DFT results

diamond(111), with one H on each top C atom, band of the skeletal bend at Mo bonded to C, Cl and two O (mixed with the Mo-Cl stretch of Cl bonded to Mo; one mode per cell) at the reacting site after the step C-H* + MoO2Cl2 → C-MoO2Cl* + HCl, 0.9 nm² cell by rev-vdW-DF2 (remark: the product may have lower forms; less sure, as it couples to atoms that were held) => harmonic wavenumber 342 cm-1
InGaZnO₄ with an amorphous structure, Ga atom (with a share of the trapped electrons; neighbours O at 1.87, 1.88 and 1.98 Å; nearest metal Ga at 2.53 Å; 1.46 Å from the defect) at an O vacancy (charge 0; the missing O was bonded to 2 Ga and 1 Zn; nearest metals Ga at 1.4 Å, Ga at 1.5 Å, Zn at 2.8 Å, In at 2.9 Å and In at 3.4 Å) by r2SCAN (remark: such values missed their lab check; a learned potential made the glass; includes a lasting rearrangement of the glass) => ⁷¹Ga quadrupolar coupling constant C_Q 15.3 MHz, EFG asymmetry parameter η 0.75
N₂ on Si(100)(2×1) with a single NH₂ and a single H on each dimer, the NH₂ groups aligned on one side of the row, undissociated, 0.85 molecules/nm² by r²SCAN+rVV10 => surface deformation energy 0.00 eV, adsorbate strain energy (distortion/interaction analysis) 0.00 eV, interaction energy (E_int) of the distorted fragments, adsorbate and surface -0.10 eV, nonlocal correlation contribution to the adsorption energy (dispersion) -0.07 eV, ΔZPVE upon adsorption 0.02 eV, maximum adsorbate vibrational wavenumber (harmonic approximation) 2427 cm-1
the gas-phase dissociation Ir(NMe2)3⁻ → Ir(NMe2)2⁻ + NMe2 by ωB97M-V//ωB97X-D3(BJ) (remark: not checked against measurements) => D(0 K) 1.91 eV
α-cristobalite SiO₂(101) with 4.9 Q³ silanols per nm², ordered monolayer of the aminosilane C16H21NSi (O-H* + R-SiMe2(NMe2) → O-SiMe2R* + HNMe2, R = biphenyl-4-yl), surface density 2.45 molecules per nm², 2 in each cell by r²SCAN+rVV10 on rev-vdW-DF2 geometries (remark: not checked against measurements) => grafting energy per molecule from the vapour onto the ungrafted surface (favourable when negative) -1.40 eV
a-TiO₂ slab with 4.1 surface OH per nm², reaction [C5H5N]H* + HfCl4 → [C5H5N]HfCl3* + HCl at a full inhibitor layer of pyridine (bound by pyridine + H* → C5H6N*; 1.4 per nm²), in-plane cell area 1.46 nm² by rev-vdW-DF2//r²SCAN+rVV10 (remark: not checked against measurements; a lower path may exist; an unconfirmed saddle; one patch of a glass that a learned potential made; the reference layer relaxed to a lower form) => apparent activation energy relative to the separated reactants 0.18 eV, energy barrier with respect to the adsorbed state 1.50 eV
vacant O site near the boundary between non-crystalline HfO₂ and non-crystalline InGaZn₄O₇, a-InGaZn₄O₇ side, 5.1 Å from interface 2, local coordination 2 Ga + 2 Zn by TASK (remark: one site in one model; the glass itself may hold the carrier; the defect moves or rebonds away from this site; a lower structure may be missing; the same calculation in HSE06 missed its lab check) => defect level (+2/0) above EV of a-InGaZn₄O₇ 2.20 eV
Mo_Rh in RhAl(110) (Al/Rh-terminated, site depth 0.2 Å) by r²SCAN+rVV10 on rescaled rev-vdW-DF2 geometries (remark: the same calculation in rev-vdW-DF2 missed its lab check on pure metals) => substitution energy E_sub (Mo on the Rh site, elemental solid reference states) 2.92 eV, E_segr from a like site at 4.3 Å depth to this site (negative if exothermic) 0.06 eV
overall reaction TaBr₅(g) + (9/4) Si₂H₆(g) = TaSi₂(s) + (5/2) SiBr₂(g) + (27/4) H₂(g) by rev-vdW-DF2 (remark: this method missed its lab check, putting depositions too far uphill) => reaction energy from total electronic energies 1.33 eV, Gibbs reaction energy at 200 °C, all gases at 1 bar each -2.38 eV, Gibbs reaction energy at 300 °C, all gases at 1 bar each -3.07 eV, Gibbs reaction energy at 400 °C, all gases at 1 bar each -3.77 eV
Mo(C₂H₅)(ads) → Mo(ads) + C₂H₅(ads) on Mo(110) by rev-vdW-DF2 => dTS(Mo-C), breaking bond 2.60 Å, ν_imag of the transition state (magnitude, slab frozen) 13 cm-1, net Bader charge of the adsorbate at the transition state -0.41 e, ΔE_ZPE‡ for the forward reaction -0.02 eV
Al1 C1 Ta2 in P6₃/mmc, no. 194, point defect Ru_Al by optB86b-vdW on r²SCAN geometries (remark: not checked against measurements) => dissolution energy of Ru with elemental bulk Ru and Al as reference states 0.96 eV
Σ3 (110) twist grain boundary in rock-salt MgO by r2SCAN => radius of the largest interstitial hole, to the nearest nucleus 2.38 Å